First-principles data

r2SCAN+rVV10 predicts that monoclinic indium germanate has a ρ of 5.71 g/cm³, a decomposition energy (negative if stable) of 33 meV per atom and an atomization energy per atom of 4.92 eV/atom.

r2SCAN gives Na₂Y(CO₃)₂(OH) (space group C2/c) a ρ of 3.02 g/cm³, a decomposition energy (negative if stable) of 4 meV per atom and an atomization energy per atom of 5.51 eV/atom.